Simulation summary

ferroelectric Pca2_1 Hf<sub>0.5</sub>Zr<sub>0.5</sub>O<sub>2</sub>(001) film sandwiched between Ti-terminated TiN(111) electrodes under short-circuit conditions, 8 cation planes thick, ordered alloy, rock-salt TiN strained to fit the film, abrupt single-domain model, polarization counted from cubic fluorite, with Mo in place of the metal of the electrode's first plane at its top interface
functional: RPBE on r²SCAN+rVV10 geometries
remark: not checked against measurements
Δ[(φ<sub>n</sub>,top + φ<sub>n</sub>,bottom)/2] between polarization states (up − down): 0.54 eV
E<sub>up</sub> − E<sub>down</sub> per unit area: -1.23 J m⁻²

a shorted capacitor of wurtzite AlN (0001) between Ru(0001) electrodes, 8 cation planes thick, hcp Ru strained to fit the film, abrupt single-domain model, with 1/3 H added for each outermost cation at its top interface
functional: PBEsol on r²SCAN+rVV10 geometries
remark: not checked against measurements; sensitive to the k-mesh
Δ[(φ<sub>n</sub>,top + φ<sub>n</sub>,bottom)/2] between polarization states (up − down): -0.09 eV

RuAl(110)/FE-Hf<sub>0.5</sub>Zr<sub>0.5</sub>O<sub>2</sub>(001) (Pca2_1)/RuAl(110) junction at zero bias (short circuit), 8 cation planes thick, ordered alloy, CsCl-type RuAl strained to fit the film, abrupt single-domain model, polarization counted from cubic fluorite, with 1/2 O removed and 1/2 N added for each outermost cation at its top interface
functional: PBEsol on r²SCAN+rVV10 geometries
remark: not checked against measurements
Δ[(φ<sub>n</sub>,top + φ<sub>n</sub>,bottom)/2] between polarization states (up − down): -0.01 eV
E<sub>up</sub> − E<sub>down</sub> per unit area: -0.03 J m⁻²